| compound | case | theory | lattice thermal conductivity along c at 300 K by the Boltzmann equation in r2SCAN [W/(m K)] |
|---|---|---|---|
| calcite-type gallium borate | temperature: 300, grain: 20 | r2SCAN meta-GGA | 17.53 |